ZrNbFeCo3 (R3m) was studied in mBEEF, where its calculated bandgap equals 0.00 eV.

Within r2SCAN meta-GGA, Ca$_4$FeMnNiC$_5$ (Cm) is found to have a calculated bandgap of 0.00 eV.

A sheet of MnCr2O8 (P-3) (1 layer) was studied in r2SCAN+rVV10, where its calculated bandgap equals 1.87 eV.

Within HSE06 hybrid DFT, NaLi$_3$B$_4$C$_4$ (P$\bar{6}$m2) is found to have a calculated bandgap of 0.00 eV.

Within HSE06 hybrid DFT, La$_6$PAs$_5$(010) surface (C2/m) (19.4-Å-thick slab) is found to have a calculated bandgap of 0.00 eV.

Within HSE06 hybrid DFT, RuCoNi (C2/m) is found to have a calculated bandgap of 0.00 eV.

CoPtNi2Al4 (P4mm) was studied in PBEsol+SOC, where its calculated bandgap equals 0.00 eV.

A (100) slab of ScAuAg (approximately 9 Å thick) was studied in HISS+SOC, where its calculated bandgap equals 0.00 eV.

Within HISS+SOC, Ti$_2$Pt$_2$Pd (P4/mbm) is found to have a calculated bandgap of 0.00 eV.

CaCu$_3$PdZn$_2$ (Fmm2) was studied in DFT (PBEsol), where its calculated bandgap equals 0.00 eV.

InGa$_2$Sb$_3$ (C222$_1$) was studied in HSE06 hybrid DFT, where its calculated bandgap equals 0.00 eV.

Within HSE06 hybrid DFT, the (001) surface of BaSi2 (P4332) (8.3 Å film) is found to have a calculated bandgap of 0.00 eV. Experiment gives bulk BaSi2 (phase not stated) a band gap of 1.3 eV (indirect, approximate).

Co$_3$SiGe$_2$ (P$\bar{3}$m1) was studied in PBEsol+DMFT, where its calculated bandgap equals 0.00 eV.

HfNbCSn(11$\bar{2}$0) surface (P$\bar{3}$m1) (6.5-Å-thick slab) was studied in HSE06 hybrid DFT, where its calculated bandgap equals 0.00 eV.

Within HSE03, LaNb$_2$Al$_4$(100) surface (I4/mmm) (14.0-Å-thick slab) is found to have a calculated bandgap of 0.00 eV.

Within HISS, PdAu$_2$Sn$_2$(001) surface (C2/c) (9.8-Å-thick slab) is found to have a calculated bandgap of 0.00 eV.

CsRbGeCl3Br (Amm2) was studied in r2SCAN meta-GGA, where its calculated bandgap equals 1.75 eV.

Ag$_2$HgSnS$_2$Se$_2$ (P1) was studied in TPSSh, where its calculated bandgap equals 0.55 eV.

Within DFT-LDA, Sr$_2$PdGe$_2$ (C2/m) is found to have a calculated bandgap of 0.00 eV.

Within r2SCAN meta-GGA, MgCd$_3$Pt$_6$Si$_2$ (R3m) is found to have a calculated bandgap of 0.00 eV.

Within rMS-RPBEl, BaSrCdPBi(010) surface (Cmc2$_1$) (17.0-Å-thick slab) is found to have a calculated bandgap of 0.00 eV.

A 2D slab of CdAt$_2$ (R$\bar{3}$m) (4L) was studied in HSE06+D3, where its calculated bandgap equals 2.35 eV.

Al$_2$V$_2$O$_7$ (C2/c) was studied in DFT (PBEsol), where its calculated bandgap equals 0.35 eV.

Within B1WC, Sr2Pb4O4BrCl3 (P1) is found to have a calculated bandgap of 3.38 eV.

Within BEEF-vdW, a (110) slab of Ag$_3$CuAl$_2$ (slab thickness of about 9 Å, surface indexed in the ordered cell) is found to have a calculated bandgap of 0.00 eV.

Within HSE06 hybrid DFT, TiTa (P4/nmm) is found to have a calculated bandgap of 0.00 eV.

Within r2SCAN meta-GGA, Hf$_2$IrPd(001) surface (Cmcm) (8.6-Å-thick slab) is found to have a calculated bandgap of 0.00 eV.

The (110) surface of Al3PAs2 (Cmc21) (11.9 Å film) was studied in DFT-LDA, where its calculated bandgap equals 1.63 eV.

Within HSE06 hybrid DFT, CuHg$_2$InSe$_4$ (Cm) is found to have a calculated bandgap of 0.27 eV.

Ag$_5$Al(010) surface (Cmmm) (18.1-Å-thick slab) was studied in HSE06 hybrid DFT, where its calculated bandgap equals 0.00 eV.

The (010) surface of TiTa2Mo (Immm) (4.6 Å film) was studied in HISS+SOC, where its calculated bandgap equals 0.00 eV.

Within HISS, the BaCaC2O6 (010) surface (P2_1/m, #11) (d_slab = 10.4 Å) is found to have a calculated bandgap of 6.52 eV.